DFT results

Compound	Space group	System	Method	Remark	Result
ordered Hf0.5Zr0.5Si	No. 123	-	PET-OMAD-S (machine-learned potential)	-	atomic volume 18.8 Å^3/atom
Sr3NbTi2O9	P-3m1	N substituting for O (next to 2 Ti), 1 in 27	HISS	-	electronic density of states near the Fermi level (within about 0.4 eV) 0.150 states/eV per atom
Nb3B4 (010) surface	No. 71	6.6 Å slab	hybrid DFT (HSE06)	doubtful: it includes the strain energy of another functional's geometry	surface energy per unit area 4.07 J m-2
ordered Hf0.5Ti0.5VGe	No. 107	Ta_V, 1-in-10 replacement	SCAN+rVV10	-	electronic density of states near the Fermi level (within about 0.4 eV) 0.554 states/eV per atom
TlCdBr3	Pnma	(010) surface, 8.2 Å film	DFT-PBEsol	doubtful: a label or description may not fit the structure that was computed	EA 3.06 eV
Mg5AgSn4	P4/mmm	neutral H interstitial, 40-atom cell, from the pure elements	PBEsol+D3(BJ)	doubtful: it includes the strain energy of another functional's geometry	ΔEf 0.45 eV
La5AgZn4 (110) surface	No. 123	7.9 Å slab	DFT-PBEsol	doubtful: the cells may differ in a second way, such as a distortion that only some of them made, so their differences needn't come from the stated change	work function φ 3.18 eV
HfSn3S8	No. 6	Nb_Sn (site 2 of 3), 1-in-6 replacement	r2SCAN+rVV10	doubtful	net spin magnetization integrated over the cell 0.333 μB; largest single-site spin moment (m_max) 0.195 μB